Calculated properties

crystal; symmetry; case; functional; remark; result
CaSc2Se4; P2/m; mobile electrons; r2SCAN+SOC; The undoped crystal's own electrons and holes change the coefficient by 10 μV/K or more up to 10¹⁸ per cm³ at 900 K, and the second set's often at heavier doping and lower temperature too. Those values hang on the gap, and on giving electrons and holes the same relaxation time. r2SCAN usually makes a gap too narrow. HSE06 gives these bands a gap of 1.42 eV; "Seebeck coefficient at 900 K (doping 1e+18 per cm³) -571 μV/K; Seebeck coefficient at 900 K (doping 1e+19 per cm³) -449 μV/K; Seebeck coefficient at 900 K (doping 1e+20 per cm³) -260 μV/K; Seebeck coefficient at 900 K (doping 1e+21 per cm³) -108 μV/K"
double perovskite Ca2ScSbO6; -; mobile electrons; r2SCAN+SOC; -; "Seebeck coefficient at 900 K (doping 1e+18 per cm³) -688 μV/K; Seebeck coefficient at 900 K (doping 1e+19 per cm³) -491 μV/K; Seebeck coefficient at 900 K (doping 1e+20 per cm³) -299 μV/K; Seebeck coefficient at 900 K (doping 1e+21 per cm³) -133 μV/K"
Cd2P3I; C2/c; hole carriers; HSE06+SOC; -; "Seebeck coefficient at 900 K (doping 1e+18 per cm³) 703 μV/K; Seebeck coefficient at 900 K (doping 1e+19 per cm³) 506 μV/K; Seebeck coefficient at 900 K (doping 1e+20 per cm³) 312 μV/K; Seebeck coefficient at 900 K (doping 1e+21 per cm³) 138 μV/K"
KSn2Cl5; I4/mcm; hole carriers; r2SCAN+SOC; -; "Seebeck coefficient at 900 K (doping 1e+18 per cm³) 753 μV/K; Seebeck coefficient at 900 K (doping 1e+19 per cm³) 555 μV/K; Seebeck coefficient at 900 K (doping 1e+20 per cm³) 356 μV/K; Seebeck coefficient at 900 K (doping 1e+21 per cm³) 159 μV/K"
rhombohedral Al4C3; -; mobile electrons; r2SCAN+SOC; -; "Seebeck coefficient at 900 K (doping 1e+18 per cm³) -672 μV/K; Seebeck coefficient at 900 K (doping 1e+19 per cm³) -474 μV/K; Seebeck coefficient at 900 K (doping 1e+20 per cm³) -278 μV/K; Seebeck coefficient at 900 K (doping 1e+21 per cm³) -96 μV/K"
YBiO3; C2/m; hole carriers; HSE06+SOC; -; "Seebeck coefficient at 900 K (doping 1e+18 per cm³) 754 μV/K; Seebeck coefficient at 900 K (doping 1e+19 per cm³) 556 μV/K; Seebeck coefficient at 900 K (doping 1e+20 per cm³) 358 μV/K; Seebeck coefficient at 900 K (doping 1e+21 per cm³) 162 μV/K"
hexagonal Na3Bi; P63/mmc; electrons; r2SCAN+SOC; The undoped crystal's own electrons and holes change the coefficient by 10 μV/K or more up to 10¹⁸ per cm³ at 300 K, up to 10¹⁹ at 600 K and up to 10¹⁹ at 900 K, and the second set's often at heavier doping and lower temperature too. Those values hang on the gap, and on giving electrons and holes the same relaxation time. r2SCAN can close a real gap. HSE06 gives these bands a gap of 0.02 eV; "Seebeck coefficient at 900 K (doping 1e+18 per cm³) -60 μV/K; Seebeck coefficient at 900 K (doping 1e+19 per cm³) -80 μV/K"
CaY2F8; Fmm2; mobile electrons; r2SCAN+SOC; -; "Seebeck coefficient at 900 K (doping 1e+18 per cm³) -586 μV/K; Seebeck coefficient at 900 K (doping 1e+19 per cm³) -389 μV/K; Seebeck coefficient at 900 K (doping 1e+20 per cm³) -203 μV/K; Seebeck coefficient at 900 K (doping 1e+21 per cm³) -85 μV/K"
GaTaO4; C2/m; mobile electrons; HSE06+SOC; -; "Seebeck coefficient at 900 K (doping 1e+18 per cm³) -771 μV/K; Seebeck coefficient at 900 K (doping 1e+19 per cm³) -573 μV/K; Seebeck coefficient at 900 K (doping 1e+20 per cm³) -375 μV/K; Seebeck coefficient at 900 K (doping 1e+21 per cm³) -180 μV/K"
In2Te2Se; I41md; mobile electrons; r2SCAN+SOC; -; "Seebeck coefficient at 900 K (doping 1e+18 per cm³) -680 μV/K; Seebeck coefficient at 900 K (doping 1e+19 per cm³) -483 μV/K; Seebeck coefficient at 900 K (doping 1e+20 per cm³) -289 μV/K; Seebeck coefficient at 900 K (doping 1e+21 per cm³) -114 μV/K"
MgGaAlTe3Se; P1; mobile electrons; r2SCAN+SOC; -; "Seebeck coefficient at 900 K (doping 1e+18 per cm³) -571 μV/K; Seebeck coefficient at 900 K (doping 1e+19 per cm³) -375 μV/K; Seebeck coefficient at 900 K (doping 1e+20 per cm³) -202 μV/K; Seebeck coefficient at 900 K (doping 1e+21 per cm³) -90 μV/K"
huntite CaMg3(CO3)4; -; hole carriers; r2SCAN+SOC; The holes are so heavy that they may hop rather than move in bands, which the calculation assumes; "Seebeck coefficient at 900 K (doping 1e+18 per cm³) 860 μV/K; Seebeck coefficient at 900 K (doping 1e+19 per cm³) 664 μV/K; Seebeck coefficient at 900 K (doping 1e+20 per cm³) 466 μV/K; Seebeck coefficient at 900 K (doping 1e+21 per cm³) 272 μV/K"
Ca2MgBiN; P4/mmm; mobile electrons; HSE06+SOC; -; "Seebeck coefficient at 900 K (doping 1e+18 per cm³) 4 μV/K; Seebeck coefficient at 900 K (doping 1e+19 per cm³) -6 μV/K; Seebeck coefficient at 900 K (doping 1e+20 per cm³) -71 μV/K"
AgIn5S8; F-43m; holes; HSE06+SOC; -; "Seebeck coefficient at 900 K (doping 1e+18 per cm³) 66 μV/K; Seebeck coefficient at 900 K (doping 1e+19 per cm³) 598 μV/K; Seebeck coefficient at 900 K (doping 1e+20 per cm³) 417 μV/K; Seebeck coefficient at 900 K (doping 1e+21 per cm³) 216 μV/K"
Ag2MgScF7; Imm2; hole carriers; HSE06+SOC; The holes are so heavy that they may hop rather than move in bands, which the calculation assumes; "Seebeck coefficient at 900 K (doping 1e+18 per cm³) 833 μV/K; Seebeck coefficient at 900 K (doping 1e+19 per cm³) 635 μV/K; Seebeck coefficient at 900 K (doping 1e+20 per cm³) 436 μV/K; Seebeck coefficient at 900 K (doping 1e+21 per cm³) 234 μV/K"
CsRb2PdF5; P4/mbm; mobile electrons; r2SCAN+SOC; The electrons are so heavy that they may hop rather than move in bands, which the calculation assumes; "Seebeck coefficient at 900 K (doping 1e+18 per cm³) -801 μV/K; Seebeck coefficient at 900 K (doping 1e+19 per cm³) -603 μV/K; Seebeck coefficient at 900 K (doping 1e+20 per cm³) -404 μV/K; Seebeck coefficient at 900 K (doping 1e+21 per cm³) -198 μV/K"
antiperovskite Ca3BiN; Pm-3m; holes; HSE06+SOC; -; "Seebeck coefficient at 900 K (doping 1e+18 per cm³) 328 μV/K; Seebeck coefficient at 900 K (doping 1e+19 per cm³) 274 μV/K; Seebeck coefficient at 900 K (doping 1e+20 per cm³) 118 μV/K"
Ba2ZnBiP; P21/m; electrons; HSE06+SOC; -; "Seebeck coefficient at 900 K (doping 1e+18 per cm³) 42 μV/K; Seebeck coefficient at 900 K (doping 1e+19 per cm³) -431 μV/K; Seebeck coefficient at 900 K (doping 1e+20 per cm³) -311 μV/K; Seebeck coefficient at 900 K (doping 1e+21 per cm³) -127 μV/K"
orthorhombic perovskite NdScO3; -; mobile electrons; hybrid DFT (HSE06); -; "Seebeck coefficient at 900 K (doping 1e+18 per cm³) -816 μV/K; Seebeck coefficient at 900 K (doping 1e+19 per cm³) -617 μV/K; Seebeck coefficient at 900 K (doping 1e+20 per cm³) -419 μV/K; Seebeck coefficient at 900 K (doping 1e+21 per cm³) -222 μV/K"
SrZrGe2O7; C2; mobile electrons; r2SCAN+SOC; -; "Seebeck coefficient at 900 K (doping 1e+18 per cm³) -552 μV/K; Seebeck coefficient at 900 K (doping 1e+19 per cm³) -355 μV/K; Seebeck coefficient at 900 K (doping 1e+20 per cm³) -172 μV/K; Seebeck coefficient at 900 K (doping 1e+21 per cm³) -64 μV/K"
AgNb(PO4)2; C2/m; holes; r2SCAN+SOC; The holes are so heavy that they may hop rather than move in bands, which the calculation assumes; "Seebeck coefficient at 900 K (doping 1e+18 per cm³) 811 μV/K; Seebeck coefficient at 900 K (doping 1e+19 per cm³) 615 μV/K; Seebeck coefficient at 900 K (doping 1e+20 per cm³) 416 μV/K; Seebeck coefficient at 900 K (doping 1e+21 per cm³) 212 μV/K"
ThTi2O6; C2/c; hole carriers; HSE06+SOC; -; "Seebeck coefficient at 900 K (doping 1e+18 per cm³) 838 μV/K; Seebeck coefficient at 900 K (doping 1e+19 per cm³) 640 μV/K; Seebeck coefficient at 900 K (doping 1e+20 per cm³) 442 μV/K; Seebeck coefficient at 900 K (doping 1e+21 per cm³) 244 μV/K"
LiMg(NH3)2(BH4)3; P63/m; hole carriers; HSE06+SOC; The holes are so heavy that they may hop rather than move in bands, which the calculation assumes; "Seebeck coefficient at 900 K (doping 1e+18 per cm³) 856 μV/K; Seebeck coefficient at 900 K (doping 1e+19 per cm³) 658 μV/K; Seebeck coefficient at 900 K (doping 1e+20 per cm³) 460 μV/K; Seebeck coefficient at 900 K (doping 1e+21 per cm³) 264 μV/K"
BaS3; P21212; mobile electrons; HSE06+SOC; -; "Seebeck coefficient at 900 K (doping 1e+18 per cm³) -588 μV/K; Seebeck coefficient at 900 K (doping 1e+19 per cm³) -391 μV/K; Seebeck coefficient at 900 K (doping 1e+20 per cm³) -205 μV/K; Seebeck coefficient at 900 K (doping 1e+21 per cm³) -87 μV/K"